First-principles data

formula  space group  method  average bond length from Ta to its 8 closest atoms [Å]
monoclinic Ta4Ru5Co  C2/m, no. 12  r2SCAN  2.679
orthorhombic Nb6Ta3Mo2Ti  Immm, no. 71  r2SCAN  2.832
orthorhombic TaNb5Se24I2  Cccm, no. 66  PBEsol  2.644